Simulation summary

At the PBE+SOC level, the (0001) facet of gray antimony (Sb) (14.7 Å thick film) (remark: doubtful) shows a mean density of states in a window of roughly ±0.2 eV centred on EF of 0.120 states/eV per atom.
At the DFT-PBEsol level, a neutral Os monovacancy (V_Os) in tetragonal Os2CsO6 [I4_1/amd] (relative to the pure elements, supercell of 36 atoms) (remark: doubtful) shows an E_f of 4.2 eV.
At the DFT-r2SCAN level, a neutral S monovacancy (V_S) (next to 3 Nb) in trigonal NbHfS4 [P-3m1] (relative to the pure elements, supercell of 24 atoms) (remark: doubtful: it includes the strain energy of another functional's geometry) shows an E_f of 2.3 eV.
At the PBE+D3(BJ) level, orthorhombic MoNbSe4 [Pmmn] shows a B0 of 56 GPa.
According to DFT (LDA), a neutral Sb monovacancy (V_Sb) in rhombohedral TaLi2SbO6 [R3] (40-atom supercell) has a mean outward relaxation of the nearest neighbours around the defect of 0.222 angstrom and a maximum host-atom displacement of 0.596 angstrom.
At the r2SCAN+rVV10+SOC level, Si substituting for Al (site 1 of 3) in InAl3O6 [R3] (1 in 12) (remark: doubtful: it includes the strain energy of another functional's geometry) shows a substitution energy E_sub of 3.7 eV.
According to MACE-MPA-0 (machine-learned potential), orthorhombic AlGaP2 [Pmc2_1] has a formation energy of -0.5 eV atom⁻¹.
At the DFT-r2SCAN level, monoclinic Ni6ScC2TeS [Pm] (remark: doubtful: it includes the strain energy of another functional's geometry) shows an energy of mixing ΔE_mix (reference states: ScNi6C2Te2 and ScNi6C2S2, both in space group Pm) of 5.492 meV atom⁻¹.
At the PBE+D3(BJ) level, As substituting for S in a sheet of SnS2 (1 in 24) shows a total spin magnetic moment of the cell of 1 Bohr magnetons and a highest spin magnetic moment among all atomic sites of 0.204 Bohr magnetons.
At the DFT-PBE level, a neutral Se monovacancy (V_Se) (site 2 of 2) in rhombohedral Mn6TeSe5 [R32] (relative to the pure elements, supercell of 24 atoms) shows an E_f of 3.1 eV.
At the DFT-r2SCAN level, K2SiO3 [Cmcm] shows a calculated energy gap of 5.0 eV.
At the DFT-PBE level, a neutral Pd monovacancy (V_Pd) in orthorhombic PdPtGe2 [Pmn2_1] (relative to the pure elements, supercell of 32 atoms) shows an E_f of 1.3 eV.